According to r²SCAN, interstitial H in amorphous In-Ga-Zn-O with an In:Ga:Zn atomic ratio of 3:1:1 (model 3 (168 atoms/cell)) (remark: a learned potential made the glass; not checked against measurements; the RPA puts such levels lower in energy; the trap may ionise in a larger cell) has a (+1/-1) charge transition level below the conduction band minimum, between the most stable site of each charge state of -0.82 eV.
At the scalar-relativistic r2SCAN level, the K + Pd system (two neutral atoms in free space) (stationary K atom bombarded by Pd at the stated lab energy, classical treatment, repulsive wall only, lowest state found) (remark: not checked against measurements) shows a nuclear contribution to the stopping cross section at 372 eV of 569 eV Å², a nuclear contribution to the stopping cross section at 1117 eV of 1060 eV Å², a nuclear contribution to the stopping cross section at 3722 eV of 1940 eV Å² and a nuclear contribution to the stopping cross section at 11166 eV of 2880 eV Å².
According to PBE0-D3(BJ)//ωB97X-D3(BJ), the vapor-phase ligand metathesis of Ga(CH3)3 with Si2H6 giving GaH(CH3)2 and CH3SiH2SiH3 (remark: not checked against measurements) has a heat of reaction ΔH at 298 K of -8.2 kJ mol⁻¹.
At the LAK on r2SCAN geometries level, an O atom (bonded to 1 In, 1 Ga and 2 Zn; 3.29 Å from the defect) at interstitial H (charge +1; as a hydroxyl; nearest metals Zn at 2.3 Å, Ga at 2.4 Å, Zn at 2.8 Å, Zn at 2.9 Å and Zn at 3.1 Å) in a-InGaZnO4 (low density, 5.53 g/cc) (remark: such values missed their lab check; a learned potential made the glass; the sign means little, as η is near 1) shows a ¹⁷O NMR quadrupolar coupling parameter C_Q of 2.43 MHz.
At the HSE level, Sr-Ge co-doped wurtzite GaN with 8.33% Sr and 8.33% Ge on the cation sites (fully relaxed, single Ga40Sr4Ge4N48 SQS) (remark: the same calculation in r2SCAN+rVV10 missed its lab check) shows a high-frequency relative permittivity ε∞ perpendicular to c of 5.27 and an out-of-plane optical dielectric constant (parallel to c) of 5.40.
At the r2SCAN+rVV10//rev-vdW-DF2 level, the elementary step CH3NH* → CH2NH* + H* on the Si-terminated (011) surface of IrSi (axes b < a < c) (remark: not checked against measurements) shows a ΔrE for separately adsorbed species of 0.29 eV.
According to optB88-vdW//rev-vdW-DF2, the surface reaction CH2C_ads → CH2_ads + C_ads over Rh(111) (remark: not checked against measurements) has a ΔrE for separately adsorbed species of 0.57 eV.
According to r2SCAN+rVV10, the reaction SiCl2(g) + Cl* → SiCl3* (insertion in a surface bond) at a surface Si atom on Cl-covered Si(001)-2×1, strained by +1.5% in its plane (2.44 nm² cell) has a ΔE_ZPE of the intrinsic activation barrier (adsorbed state → TS) of 0.00 eV, a ΔE_ZPE of the TS with respect to the separated reactants of 0.02 eV, a zero-point energy correction to the adsorption energy before reaction of 0.01 eV and a ZPE contribution to the overall reaction energy, from the separated reactants to the product of 0.07 eV.